## AgCd2AlTe4 (I-42m)
r2SCAN+rVV10 results
volume: 32.4 Å³ per atom

## EuCuP (P63/mmc), (0001) surface, half a plane of Eu termination above CuP
r2SCAN results
outer atoms move out from slab middle (Eu): -0.25 Å